HISS predicts that C on Si's site near the interface of SiO2 on the polar faces of 4H-SiC (0.8 Å into the 4H-SiC from interface 1, the Si face, (0001), of 4H-SiC against SiO2) (remark: one site in one model; the same calculation in HSE06 missed its lab check) has an ε(0/-2) − E_VBM, 4H-SiC of 3.45 eV.